DFT results

r²SCAN with HSE06 band edges predicts that Ru_Hf in ferroelectric orthorhombic hafnium dioxide (remark: less sure for a partly filled d or f shell; a charge may not be stable; the carriers may be the host's own; the host's gap may be too narrow) has a (+3/+2) level relative to the valence band maximum of 0.29 eV and a (+3/+2) level's depth below the conduction band minimum of 5.80 eV.